DFT results

compound	system	functional	remark	result
adsorbate-free amorphous InGaZnO4	reaction Si2Cl6 → SiCl3* + SiCl3* (dissociative adsorption; SiCl3 = trichlorosilyl), lateral cell size 1.16 nm²	r²SCAN+rVV10	one patch of a glass that a learned potential made	d(Si–O) of the new bond in the product 1.63 Å; d(Si–In) of the new bond in the product 2.61 Å
clean monoclinic HfO2(-111)	reaction Si2H6 → SiH3* + SiH3* (dissociative adsorption), lateral cell size 1.31 nm²	r²SCAN+rVV10	-	d(Si–O) of the new bond in the product 1.64 Å; d(Si–Hf) of the new bond in the product 2.82 Å